We ran r2SCAN meta-GGA on Na₃Ni₂(SO₄)₂F₃ (space group Fmm2) (element: Na) and found that its energy above rivals once emptied of Na is 170 meV per atom.
We ran r2SCAN+U on NaMgMn(PO₄)₂ (space group Cm) (element: Na) and found that its energy above rivals once emptied of Na is 24 meV per atom.